First-principles data

* surface decomposition of TiHF<sub>3</sub>* to TiF<sub>3</sub>* + H* on the Al termination of Al<sub>3</sub>Ti(110): optB88-vdW//rev-vdW-DF2 (remark: this method puts whole depositions too far uphill) reaction energy with each species adsorbed separately 0.55 eV
* otherwise clean Ge(001)-2×1, strained by +1.5% in its plane, reaction H* + H* → H2(g) (recombinative desorption) at the two atoms of one dimer (Ge-H and Ge-H), 2.64 nm² cell: HSE06-D3(BJ)//r2SCAN+rVV10 (remark: not checked against measurements) energy change of reaction, final state = separated products 1.21 eV, reaction energy to the adsorbed products, before desorption 1.12 eV, desorption energy of the gas-phase product 0.09 eV
* clean (111) surface of copper, reaction [C6H6N]* + Ru(EtCp)2 → EtCp* + [C6H6N]Ru(EtCp) (Ru(EtCp)2 = bis(ethylcyclopentadienyl)ruthenium) at a full inhibitor layer of aniline (bound by aniline → C6H6N* + ½ H2; 5.4 per nm²), less one molecule per cell,, lateral cell area: 1.48 nm²: rev-vdW-DF2//r2SCAN+rVV10 (remark: not checked against measurements; a surface atom is drawn up, over an unknown barrier) overall reaction energy, separated reactants to separated products 3.98 eV
* the reaction Ru(dmbd)(CO)* → Ru(CO)* + dmbd* on Ru(0001), dmbd: 2,3-dimethylbutadiene: rev-vdW-DF2 (remark: this method puts whole depositions too far uphill) reaction energy with each species adsorbed separately 0.01 eV
* reaction Rh(acac)(cod)* + O* → Rh(cyclo[CH2CH2CHCHCH2CHCHCH])(acac)* + OH* on Rh(211), acac: acetylacetonate, cod: 1,5-cyclooctadiene: RPBE//rev-vdW-DF2 (remark: this method puts whole depositions too far uphill) reaction energy with each species adsorbed separately -1.24 eV
* the reaction CH3NH* → CH3N* + H* on Mo/N-terminated β-Mo2N(001): optB88-vdW//rev-vdW-DF2 (remark: not checked against measurements) reaction energy with each species adsorbed separately -0.18 eV
* CHNH<sub>2</sub>(a) → CHNH(a) + H(a) on CoSi(100)-Co/Si: rev-vdW-DF2 (remark: not checked against measurements) reaction energy with each species adsorbed separately 0.25 eV
* elementary step Ta(CH<sub>3</sub>O)<sub>3</sub>(NH)(ad) → Ta(CH<sub>3</sub>O)<sub>2</sub>(NH)(ad) + CH<sub>3</sub>O(ad) on ε-TaN(10-11) terminated by N atoms: RPBE//rev-vdW-DF2 (remark: this method puts whole depositions too far uphill) reaction energy with each species adsorbed separately -1.01 eV
* reaction HCl* → Cl* + H* on Mo/Si-terminated tetragonal MoSi2(110): r2SCAN+rVV10//rev-vdW-DF2 (remark: not checked against measurements) reaction energy with each species adsorbed separately -1.17 eV
* the reaction CO* → C* + O* on Al/Sc-terminated Al3Sc(111): RPBE//rev-vdW-DF2 (remark: not checked against measurements; an adsorbed atom has sunk below the surface) reaction energy with each species adsorbed separately -1.82 eV
* CH<sub>3</sub>CH(CH<sub>3</sub>)NC(CH<sub>3</sub>)NC(CH<sub>2</sub>)CH<sub>3</sub>* → CH<sub>3</sub>CH(CH<sub>3</sub>)NC(CH<sub>3</sub>)N* + CH<sub>3</sub>CCH<sub>2</sub>* on Al-terminated θ-CuAl<sub>2</sub>(001): optB88-vdW//rev-vdW-DF2 (remark: not checked against measurements) reaction energy with each species adsorbed separately -1.11 eV
* Al–N(CH<sub>3</sub>)<sub>2</sub> bond scission in Al(N(CH<sub>3</sub>)<sub>2</sub>)(Me-amd)* yielding Al(Me-amd)* + N(CH<sub>3</sub>)<sub>2</sub>* on NiAl(110) with Al/Ni termination, Me-amd: N,N'-dimethylacetamidinate: r2SCAN+rVV10//rev-vdW-DF2 (remark: this method puts whole depositions too far uphill) reaction energy with each species adsorbed separately 0.91 eV
* hydroxylated α-cristobalite SiO<sub>2</sub>(101) (single silanols, 4.9 OH/nm²), reaction O-SiH2(NEt2)* + H → O-SiH2(NEtCHMe)* + H2 (hydrogen abstraction by a radical; following O-H* + SiH2(NEt2)2 → O-SiH2(NEt2)* + HNEt2; the grafted Si is bonded to one O of the surface), periodic cell with a 1.63 nm² cross section: RPBE//r2SCAN+rVV10 (remark: not checked against measurements) overall reaction energy ΔE (isolated reactants → isolated products) -0.57 eV, reaction energy from isolated reactants to adsorbed products (before desorption) -0.57 eV, E<sub>des</sub> of the gas-phase product 0.01 eV
* reaction Rh(acac)3* + H* → Rh(acac)2* + Hacac* on Si-terminated MnP-type RhSi(011) (axes b < a < c), Hacac: acetylacetone (enol), acac: acetylacetonate: optB88-vdW//rev-vdW-DF2 (remark: this method puts whole depositions too far uphill) reaction energy with each species adsorbed separately -2.79 eV
* scission of surface-bound Al(CH<sub>3</sub>)I<sub>2</sub> into surface-bound AlI<sub>2</sub> and CH<sub>3</sub> on Mo(111): r2SCAN+rVV10//rev-vdW-DF2 (remark: this method puts whole depositions too far uphill) reaction energy with each species adsorbed separately 0.03 eV
* CCHCHCCHC(a) → CCHCHC(a) + CHC(a) on the Si-terminated (111) surface of TiSi<sub>2</sub> with the C54 structure: RPBE//rev-vdW-DF2 (remark: not checked against measurements; the surface itself rearranges) reaction energy with each species adsorbed separately 0.70 eV
* clean (110) surface of tungsten, reaction [O]* + Mo(CO)6 → [O]Mo(CO)5* + CO at a full inhibitor layer of CF3COOH (bound by CF3COOH → C2OF3* + O* + ½ H2; 3.4 per nm²), less one molecule per cell,, lateral cell area: 1.48 nm²: optB88-vdW//r2SCAN+rVV10 (remark: not checked against measurements) overall reaction energy, separated reactants to separated products -0.06 eV
* clean TiN(100), reaction [C4H7O]* + HfCl4 → Cl* + [C4H7O]HfCl3* at a full inhibitor layer of butanal (bound by butanal → C4H7O* + ½ H2; 5.6 per nm²), lateral cell area: 1.78 nm²: r2SCAN+rVV10 (remark: not checked against measurements; in the adsorbed product the ligand only bridges to the surface) reaction energy from the separated reactants to the adsorbed products -0.09 eV
* CH<sub>2</sub>CH(ads) → CH<sub>2</sub>C(ads) + H(ads) on the Pt(111) surface: RPBE//rev-vdW-DF2 (remark: not checked against measurements) reaction energy with each species adsorbed separately -0.14 eV
* the reaction cyclo[CCCH2CHCCCHCH]* → cyclo[CCCHCHCCCHCH]* + H* on Al/Ir-terminated IrAl(110): rev-vdW-DF2 (remark: not checked against measurements) reaction energy with each species adsorbed separately -0.07 eV
* the reaction Ir(cod)(Cp)* → Ir(Cp)* + cod* on Ir(211), cod: 1,5-cyclooctadiene: rev-vdW-DF2 (remark: this method puts whole depositions too far uphill) reaction energy with each species adsorbed separately -3.52 eV
* surface decomposition of SiBrCl* to SiBr* + Cl* on the Si termination of Mo<sub>3</sub>Si(110): RPBE//rev-vdW-DF2 (remark: not checked against measurements) reaction energy with each species adsorbed separately 0.01 eV
* decomposition of an adsorbed C6 chain to adsorbed CCCCC and a carbon adatom on aluminum-terminated Al<sub>3</sub>Ta(110), chain-C6: a chain of bare carbon atoms: rev-vdW-DF2 (remark: not checked against measurements) reaction energy with each species adsorbed separately 0.79 eV
* clean strained-Si (001) surface (2×1, −1.5% in-plane strain), reaction In (adatom) + Si (top layer) → In (top layer) + Si (adatom) (an adatom's exchange into the top layer), 2.29 nm² slab cell: r2SCAN+rVV10 (remark: not checked against measurements) reaction energy (ΔE<sub>rxn</sub>) 0.96 eV